| formula | space group | method | remark | result |
|---|---|---|---|---|
| Fe2Rh3Ir3 | Pmmm | r2SCAN meta-GGA | - | calculated SOC-corrected band gap 0.00 eV |
| MgAl6O10 | Cm, #8 | r2SCAN meta-GGA | - | valence-band separation Ev1 − Ev2 0.04 eV |
| Y2Nb3Ge4 | Pnma, #62 | r2SCAN meta-GGA | - | cell volume per atom 19 Å³ per atom |
| Zr5Ga2Sn | I4/mcm, #140 | r2SCAN meta-GGA | - | mean Zr Bader volume 18.4 Å³; mean Ga Bader volume 23.4 Å³; mean Sn Bader volume 31.7 Å³ |
| Y2RhIr4Ge3 | P-4m2 | r2SCAN meta-GGA | - | unscreened plasma energy of the conduction electrons 2.71 eV; smallest principal value of unscreened ħω_p 1.92 eV; lowest plasmon frequency 17.65 eV; solar absorptance αs (opaque) 46 %; visible transmittance T_vis at a film thickness of 10 nm 25 %; width of the hyperbolic frequency range 0.00 eV |
| Y2Pt2Zn15 | R-3m, #166 | r2SCAN meta-GGA | - | cell volume per atom 16 Å³ per atom |
| TlZnBe3F9 | P-6c2, #188 | r2SCAN meta-GGA | - | main component Vzz of the EFG tensor at Be 0.21 ×10²¹ V/m²; quadrupole asymmetry parameter for beryllium 0.62; magnitude of e²qQ/h at the Be site 0.267 MHz; Be NQR frequency ν_NQR (highest line) 0.142 MHz |
| Tl3PrTm2Se6 | C2/m, #12 | r2SCAN+rVV10 | 4f levels left out | distance to the convex hull 6 meV/atom; ρ 7.54 g/cm^3; spin-orbit-corrected formation energy per atom -1.550 eV atom⁻¹ |